Calculated properties

Calculations on SnHf4Pt5S20 (space group C2/m) with r2SCAN+rVV10 yield a ΔEf of -1.0 eV/atom.
Calculations on MoNbTaSi6 (space group P2) with r2SCAN yield a total magnetic moment per atom of 0.0 Bohr magnetons per atom.